Simulation summary

rhombohedral In3Al2P4As [R3m] by r2SCAN meta-GGA => harmonic mean of the directional hole effective masses 0.255 m0
Nb4Co4Ga2BiSb [I-4] by HSE06 hybrid DFT (remark: without LO-TO splitting) => top zone-centre optical mode 297 cm^-1
rhombohedral Na2TiTeO6 [R-3] by HSE06 hybrid DFT => cell volume per atom 10.9 Å3/atom
trigonal In3AlP2Sb2 [P3m1] by MACE-MPA-0 (machine-learned potential) => stiffness matrix element C44 18.80 GPa, Poisson's ratio (Voigt–Reuss–Hill average) 0.323, Vickers hardness (empirical model) 3.222 GPa, longitudinal sound velocity vl (polycrystalline) 4.144 km/s, transverse sound velocity vt of the polycrystalline aggregate 2.121 km/s, θD from elastic constants 228.6 K
monoclinic Cd2AsP3 [C2] by DFT (PBEsol) => electron effective mass 0.28 m0
OsGa3 [P42/mnm], +1.2% biaxial strain in the (001) plane by r2SCAN meta-GGA (remark: without LO-TO splitting) => top zone-centre optical mode 292 cm^-1
GaAlP2 [P-4m2], at 3 GPa by r2SCAN meta-GGA (remark: without LO-TO splitting) => top zone-centre optical mode 459 cm^-1
TiMoNiAl [F-43m] by HSE06 hybrid DFT => B0 172 GPa